| formula | case | theory | remark | E_seg from atomic layer 5 to atomic layer 2 (negative if favourable) [eV] | segregation energy, E(atomic layer 3) − E(atomic layer 5) [eV] | E_seg, L5 → L4 (negative if favorable) [eV] |
|---|---|---|---|---|---|---|
| clean GaN(11-20) | neutral Ca atom on Ga's site, 1.14 nm² cell | rev-vdW-DF2//r²SCAN+rVV10 | r2SCAN+rVV10 missed its lab check | -0.40 | -0.25 | 0.00 |